First-principles data

With rev-vdW-DF2, we obtain for the zirconium titanium tungsten telluride ZrTiWTe6 (P312) (remark: doubtful: the cell and its end members may not have kept one structure) an energy of mixing from ZrTi2Te6 and ZrW2Te6 in the P-31m structure of 6.817 meV/atom.